Computed values

With r²SCAN+SOC, we obtain for the (110) face of YIrGe in Pnma, No. 62 (7.2 Å thick layer) a theoretical E_g of 0.00 eV. Calculations on the (001) face of Y₂Al in Pnma, No. 62 (9.4 Å thick layer) with optB88-vdW yield a theoretical E_g of 0.00 eV. Calculations on a (100) slab of Sc₅SbSe₅ (about 12 Å thick, orientation given in the ordered crystal's axes, with indium in place of the outermost scandium) with DFT-PBEsol yield a theoretical E_g of 0.00 eV. With TM, we obtain for the (100) face of Pb₇S₃Se₄ in C2/m, No. 12 (8.6 Å thick layer) a theoretical E_g of 0.56 eV. With DFT-HSE06, we obtain for rock-salt NbC in Fm3̄m, No. 225 a theoretical E_g of 0.00 eV. Experiment gives it a band gap of 0 eV (NaCl type, a metal, no gap). Calculations on Ni2Cu in I41/amd with HISS yield a theoretical E_g of 0.00 eV. With GW (G0W0 from r²SCAN), we obtain for a two-dimensional structure of ZnBi₂F₁₂ in P1̄, No. 2 (1-layer slab) a theoretical E_g of 6.77 eV. With HLE16, we obtain for ordered Hg₀.₂₅Mg₀.₁₂₅Cd₀.₆₂₅Te in Pm, No. 6 a theoretical E_g of 1.04 eV. With DFT-HSE06, we obtain for ordered In₀.₁Ga₀.₁Al₀.₈As₀.₈Sb₀.₂ in C2, No. 5 a theoretical E_g of 1.53 eV. With DFT-HSE06, we obtain for the (010) face of O′3-type Na₃SbCo₂O₆ (4.5 Å thick layer) (remark: doubtful: the result may owe much to the strain of another method's geometry) a theoretical E_g of 3.01 eV. With DFT-HSE06, we obtain for the (110) face of Zr₂O in Pnnm, No. 58 (11.4 Å thick layer) a theoretical E_g of 0.00 eV. With DFT-HSE06, we obtain for MnCo₂In in Fm3̄m, No. 225 a theoretical E_g of 0.00 eV. With evGW0@PBEsol, we obtain for a two-dimensional structure of Bi₂STeI₂ in Pm, No. 6 (1-layer slab) a theoretical E_g of 2.75 eV. Calculations on AgAl in P2₁/m, No. 11 with DFT-HSE06 yield a theoretical E_g of 0.00 eV. With HISS, we obtain for a (112̄0) slab of SrBiO₃ (about 12 Å thick, orientation given in the ordered crystal's axes, with selenium in place of the outermost oxygen) a theoretical E_g of 1.83 eV. With HSE12, we obtain for the (001) face of IrNi₂ in I4/mmm, No. 139 (20.6 Å thick layer) a theoretical E_g of 0.00 eV. With sX-LDA, we obtain for a (001) slab of RbAgS₃ (ca. 10 Å thick, in the ordered crystal's own setting) a theoretical E_g of 2.00 eV. With HSE06@PBE, we obtain for CdTe a theoretical E_g of 1.36 eV. Measurements on CdTe (F-43m) find a band gap of 1.56 eV (zincblende, 300 K). Calculations on the (112̄0) face of ordered Mg₀.₂₅Cd₀.₂₅Zn₀.₅Te in P3m1, No. 156 (4.4 Å thick layer) with DFT (LDA) yield a theoretical E_g of 2.81 eV. Calculations on Cd2Zn3S2Se3 in R3m with HISS yield a theoretical E_g of 2.16 eV. With HSEsol, we obtain for the (112̄0) face of MgAcReO₆ in P312, No. 149 (5.2 Å thick layer) a theoretical E_g of 2.81 eV. Calculations on a (100) slab of ZrCo₂P₂ (ca. 7 Å thick, in the ordered crystal's own setting) with HSE12 yield a theoretical E_g of 0.00 eV. Calculations on a two-dimensional structure of V₃Te₂ in I4/mmm, No. 139 (thickness of 3 layers) with HISS+SOC yield a theoretical E_g of 0.00 eV. Calculations on the (101̄0) face of MgCu₃Zn₂ in P6₃/mmc, No. 194 (7.2 Å thick layer) with DFT-HSE06 yield a theoretical E_g of 0.00 eV. With DFT-r2SCAN, we obtain for the (112̄0) face of Cs₅CuSb₂ in R3̄m, No. 166 (9.5 Å thick layer) a theoretical E_g of 0.36 eV. With DFT-HSE06, we obtain for Fe2Pd8Au in C2/m a theoretical E_g of 0.00 eV. With DFT (LDA), we obtain for Hf₂Ag₇Au in Amm2, No. 38 a theoretical E_g of 0.00 eV. Calculations on ordered ScAs₀.₅Sb₀.₅ in P4/mmm, No. 123 with HISS yield a theoretical E_g of 0.00 eV. With HSE12s, we obtain for the (010) surface of Cd2Hg2ZnS5 in Cm (6.1 Å film) a theoretical E_g of 2.41 eV. Calculations on a (100) film of Hf4Ru3Ir (about 11 Å thick ({110} on the underlying cubic axes), with Fe for the outermost Ru) with mBEEF yield a theoretical E_g of 0.00 eV. With HISS, we obtain for the (010) face of CeCoC₂ in Cc, No. 9 (5.2 Å thick layer) a theoretical E_g of 0.71 eV. With DFT (LDA), we obtain for KAsF6 in C2/m a theoretical E_g of 5.46 eV.